[DFT-r2SCAN] KGa (010) surface [Pnma, #62], film thickness 8.9 Å: surface formation energy = 0.48 J/m2
[DFT-PBEsol] MgAg2Cu (110) surface [Fm-3m, #225], film thickness 8.9 Å: surface formation energy = 1.13 J/m2
[DFT-HSE06] Ti2Ta2Zn [Fmmm], (010) surface, 6.5 Å film (remark: doubtful: it includes the strain energy of another functional's geometry): surface formation energy = 2.13 J/m2
[r²SCAN+SOC] Rh4Cu (110) surface [I4/m, #87], film thickness 4.2 Å: surface formation energy = 2.75 J/m2